[r²SCAN+rVV10] MgO(100) [Fm-3m] on an As2Se3(010) [P21/c] substrate: separation work = 0.38 J/m2, shortest nearest-neighbour distance across the interface = 2.89 Å, interface dipole Δ = -0.15 eV
[r²SCAN+rVV10] InSe(0001) [P63/mmc] on a BaZnO2(10-10) [P3121] substrate: separation work = 0.36 J/m2, shortest nearest-neighbour distance across the interface = 2.67 Å, interface dipole Δ = -0.21 eV
[r²SCAN+rVV10] MoP(0001) [P-6m2] on a 6H SiC(0001)B substrate (remark: this method failed a lab check: work of separation): separation work = 5.17 J/m2
[r²SCAN+rVV10] Lu2O3(100) [Ia-3] on a LuNbO4(010) [C2/c] substrate: separation work = 1.67 J/m2, shortest nearest-neighbour distance across the interface = 2.15 Å, interface dipole Δ = -0.24 eV
[r²SCAN+rVV10] SrMg(111) [Pm-3m] on a HfTe2(0001) [P-3m1] substrate: separation work = 0.95 J/m2, shortest nearest-neighbour distance across the interface = 2.77 Å, ΔΦ (SrMg relative to HfTe2) = -1.67 eV
[r²SCAN+rVV10] ZnGeAs2(101) [I-42d] on a CuInSe2(101) [I-42d] substrate, fit 2: separation work = 0.72 J/m2, smallest atom-to-atom distance between the two slabs = 2.48 Å, interface dipole Δ = -0.09 eV
[r²SCAN+rVV10] P4/mcc NbTe4(100) on P21/c ZrO2(11-1) (remark: this method failed a lab check: work of separation): separation work = 0.42 J/m2
[r²SCAN+rVV10] CaPtO3(011) [Cmcm] on an AgGaSe2(101) [I-42d] substrate: separation work = 1.57 J/m2, shortest nearest-neighbour distance across the interface = 1.86 Å, interface dipole Δ = -0.17 eV
[r²SCAN+rVV10] Zn(0001) on Sr-ended SrHfO3(101) (orthorhombic perovskite structure) (remark: this method failed a lab check: a work of adhesion's change between two substrates): ideal work of separation (W_sep) = 0.94 J/m2, interfacial work of adhesion (bounded above by 2γ of the metal) = 0.94 J/m2, contact angle θ = 51 deg
[r²SCAN+rVV10] Pnma Co2Si(001) on P-4m2 AlInP2(100) [zincblende (110)] (remark: this method failed a lab check: work of separation): separation work = 2.42 J/m2
[r²SCAN+rVV10] AlAs(110) [F-43m] on a BaTiO3(010) [Amm2] substrate: separation work = 1.62 J/m2, shortest nearest-neighbour distance across the interface = 1.82 Å, interface dipole Δ = 2.15 eV
[r²SCAN+rVV10] PtS(101) [P42/mmc] on a Gd3GaO6(110) [Cmc21] substrate: separation work = 1.09 J/m2, shortest nearest-neighbour distance across the interface = 2.10 Å, interface dipole Δ = 1.77 eV